Simulation summary

According to HSE06+D3(BJ), Al2 F8 K1 Rb1 [Cmmm, No. 65] has a theoretical smallest direct gap of 9.540 eV.

According to HSE06@PBE, HfSnS4 [P-3m1] has a theoretical smallest direct gap of 2.542 eV.

According to optB86b-vdW, PZT 50/50 [I4/m, No. 87] has a theoretical smallest direct gap of 2.265 eV.

According to GW (G₀W₀@PBE), Ga1 N3 Sc1 Y1 [Imm2, No. 44] has a theoretical smallest direct gap of 2.505 eV.

At the HSEsol level, GeTiO4 [P21] (on the lattice of GeSiO4) shows a theoretical smallest direct gap of 5.876 eV.

At the GW (G₀W₀@PBE) level, Al2O3 [R-3] shows a theoretical smallest direct gap of 8.345 eV. In experiments on Al2O3 (α, R-3c), the band gap is 8.8 eV (direct).

At the DFT-HSE06 level, zinc-blende aluminum phosphide [F-43m, No. 216] shows a theoretical smallest direct gap of 4.050 eV. Experiment gives AlP (F-43m) a smallest direct gap of 3.63 eV (zincblende, 4 K, optical).

According to GW (G₀W₀@PBE), Cd1 Mg2 N2 [P-3m1, No. 164] has a theoretical smallest direct gap of 1.143 eV.